| crystal | symmetry | case | functional | remark | result |
|---|---|---|---|---|---|
| PtI₃ | P321 | - | r²SCAN | - | electronic density of states near the Fermi level (within about 0.4 eV) 0.667 states/eV per atom |
| ScCoBC | Pmc21 | - | LDA | - | electronic density of states near the Fermi level (within about 0.4 eV) 0.617 states/eV per atom |
| CoIrSb₂O₈ | P1̄ | (010) in-plane biaxial strain of +0.75% | LDA | - | electronic density of states near the Fermi level (within about 0.4 eV) 0.514 states/eV per atom |
| MgVF₆ | P4/mmm | 33% unlike-species pairs, P4/mmm ordering | r²SCAN | - | electronic density of states near the Fermi level (within about 0.4 eV) 0.348 states/eV per atom; largest local magnetic moment (spin contribution) 1.110 μB; ΔE vs. Fm3̄m order 148.8 meV/atom |
| ScBi | R-3m | on the lattice of AmBi | r²SCAN | - | electronic density of states near the Fermi level (within about 0.4 eV) 0.224 states/eV per atom |
| CoPt₄ | I4/mmm | ferromagnetic | LDA | - | electronic density of states near the Fermi level (within about 0.4 eV) 1.356 states/eV per atom; spin polarisation in the vicinity of the Fermi level -12.36 %; largest local magnetic moment (spin contribution) 1.825 μB |
| Zr₁₂AlGaO₂ | R3̄ | - | GGA-PBEsol | - | electronic density of states near the Fermi level (within about 0.4 eV) 0.921 states/eV per atom |
| Ba₃CaSn₂O₉ | P3̄m1 | (101̄0) in-plane biaxial strain of -3% | r²SCAN | - | electronic density of states near the Fermi level (within about 0.4 eV) 0.799 states/eV per atom; ΔE vs. the undeformed cell 17.30 meV/atom; mean in-plane normal stress in the tension-positive convention -5.965 GPa |
| Pd₄AgAuSn₂ | P4/nmm | - | TASK | - | electronic density of states near the Fermi level (within about 0.4 eV) 0.360 states/eV per atom |
| Ca₈Pd₆CuAg | Fmm2 | - | r²SCAN | - | electronic density of states near the Fermi level (within about 0.4 eV) 0.345 states/eV per atom |
| Si₃C₂Sn | P3m1 | - | r2SCAN-L | - | electronic density of states near the Fermi level (within about 0.4 eV) 0.109 states/eV per atom |
| V₄CoNi₃Si₄ | Pmm2 | at a pressure of 4 GPa | HISS | - | electronic density of states near the Fermi level (within about 0.4 eV) 0.262 states/eV per atom |
| Ti8CoPd3 | P4/mmm | - | r²SCAN | - | electronic density of states near the Fermi level (within about 0.4 eV) 0.686 states/eV per atom; spin polarisation in the vicinity of the Fermi level 2.53 %; largest local magnetic moment (spin contribution) 1.194 μB |
| RuPt3Ni4Ge4 | P3m1 | - | TM | - | electronic density of states near the Fermi level (within about 0.4 eV) 0.607 states/eV per atom |
| HfMo6P4 | P-6m2 | at 6 GPa | r²SCAN | - | electronic density of states near the Fermi level (within about 0.4 eV) 0.605 states/eV per atom |
| Mn₃Pt₇ | C2/m | ferromagnetic | r²SCAN | - | electronic density of states near the Fermi level (within about 0.4 eV) 0.674 states/eV per atom; spin polarisation in the vicinity of the Fermi level 16.38 %; largest local magnetic moment (spin contribution) 4.088 μB |
| Zr3Ge4 | Cmcm | +2% biaxial strain in the (100) plane | AM05 | - | electronic density of states near the Fermi level (within about 0.4 eV) 0.431 states/eV per atom |
| C₂₀H₁₆Br₄FeS₈Se₈ | P1̄ | (010) in-plane biaxial strain of -0.8% | LDA | - | electronic density of states near the Fermi level (within about 0.4 eV) 0.118 states/eV per atom; spin polarisation in the vicinity of the Fermi level -40.92 %; largest local magnetic moment (spin contribution) 3.488 μB |
| Pb3ZrTiRuO9 | Amm2 | - | r²SCAN | - | electronic density of states near the Fermi level (within about 0.4 eV) 0.120 states/eV per atom; spin polarisation in the vicinity of the Fermi level -92.09 %; largest local magnetic moment (spin contribution) 1.213 μB |
| In2SnGeGa2Se6 | Amm2 | +0.75% biaxial strain in the (001) plane | r²SCAN | - | electronic density of states near the Fermi level (within about 0.4 eV) 0.359 states/eV per atom; ΔE vs. the undeformed cell 0.907 meV/atom; mean in-plane normal stress in the tension-positive convention 0.696 GPa |
| SiTe₂ | Pa3̄ | +1.6% strain along the [111] axis, no transverse cell relaxation | optB86b-vdW | - | electronic density of states near the Fermi level (within about 0.4 eV) 0.611 states/eV per atom |
| Ta6MoCo5 | Immm | - | mBEEF | not the ground state | electronic density of states near the Fermi level (within about 0.4 eV) 0.509 states/eV per atom; spin polarisation in the vicinity of the Fermi level 39.34 %; largest local magnetic moment (spin contribution) 1.683 μB |
| MgPt2 | Pnma | - | GGA-PBEsol | - | electronic density of states near the Fermi level (within about 0.4 eV) 0.444 states/eV per atom; G_VRH 77.85 GPa; E_Hill 204.2 GPa; polycrystalline Poisson's ratio ν (Hill average) 0.311; vL (polycrystal) 4.336 km/s; isotropic aggregate VS 2.269 km/s |
| Co8Li3ZnGe4 | I4/mmm | - | LDA | - | electronic density of states near the Fermi level (within about 0.4 eV) 0.714 states/eV per atom |